DFT results

DFT-LDA gives Cu2ScGaO4 (P-3m1, #164) a c33 of 471.3 GPa, a c44 of 24.60 GPa, an isotropic Poisson ratio (VRH) of 0.354, a longitudinal sound speed in the polycrystalline material of 6.567 km s⁻¹, a S-wave velocity of the polycrystalline material of 3.120 km s⁻¹ and a θ_D from elastic constants of 463.1 K.